Computed values

1. amorphous In2O3, O atom (neighbours In at 2.05 Å (which has 6 O), In at 2.14 Å (6 O), In at 2.24 Å (7 O), In at 2.57 Å (6 O)), defect-free, quenched sample 6: r²SCAN ΔSCF (remark: not checked against measurements; a learned potential made the glass) ΔBE(O 1s) relative to the O mean in the defect-free film -0.46 eV
2. O-site C with added H close to the a-Al2O3/a-InGaZnO4 interface, d_int = 0.1 Å (in a-InGaZnO4, from interface #2): HSE (remark: one site in one model; one charge is only metastable; the glass itself may hold the carrier; the defect moves or rebonds away from this site; its depth differs with its charge; this method missed its lab check) ε(+3/-1) − E_VBM, a-InGaZnO4 2.83 eV
3. amorphous GeSe2, reaction Ge-Se + H2O → Ge-OH + H-Se of one molecule with one Ge-Se bond, at one 2.4 Å bond picked for a low product, with the attacked Ge bonded to 4 Se, and the leaving Se to 1 Se and 1 Ge at an angle of 108° to the bond, at the transition state: r²SCAN+rVV10 (remark: a learned potential made the glass; a higher saddle may lie on the way) wavenumber of the imaginary mode with the remaining glass immobilised 84 cm^-1, leaving-group distance d(Ge–Se_lg) at the attacked Ge 3.25 Å, Ge–O_mol distance at the attacked Ge 2.02 Å, separation between the incoming molecule's O and the transferred H 1.02 Å, interatomic distance between the departing Se and the migrating H 2.10 Å
4. monoclinic HfO2, Sc_Hf-Nb_Hf associate, charge -1, spin 1/2, about C1 symmetry, nucleus: Nb with 7 O at 1.96 to 2.28 Å, part of the defect and with the most spin: PBEsol on HSE06 geometries ∫(ρ↑ − ρ↓) dV over the atom's Voronoi cell 0.691 electrons